Computed values

## HfFe4Al8 [I4/mmm, No. 139]
r²SCAN results
calculated energy band gap: 0.0 eV

## chalcopyrite CaGeN2
r²SCANh results
calculated energy band gap: 4.1 eV

## Ge7SiTe8 [Fm-3m, No. 225]
r²SCAN+rVV10 results
remark: without spin-orbit coupling
calculated energy band gap: 0.0 eV

## orthorhombic HgO
HSE06 results
calculated energy band gap: 2.5 eV
experiment: band gap 2.21 eV (300 K)

## LiCa3RuO6 [R-3c, No. 167]
HSE06 results
calculated energy band gap: 2.9 eV

## Tl2O3 [R-3c]
HSE06 results
calculated energy band gap: 0.0 eV
experiment: Tl2O3 (Ia-3): band gap 1.4 eV

## B1 CdSe
r²SCAN results
calculated energy band gap: 0.0 eV
experiment: CdSe (α, P63mc): band gap 1.74 eV (298 K)

## chalcopyrite CdGeAs2
G0W0 with spin-orbit coupling results
calculated energy band gap: 0.4 eV
experiment: band gap 0.53 eV (0 K)

## ZrNiH3 [Cmcm]
r²SCAN results
calculated energy band gap: 0.0 eV

## Al2SiSe [I-42d, No. 122]
HSE06 results
calculated energy band gap: 1.8 eV

## CsMgH3 [R-3m]
HSE06 results
calculated energy band gap: 3.7 eV

## OsVTe3 [P2_1/m, No. 11]
HSE06 results
calculated energy band gap: 0.0 eV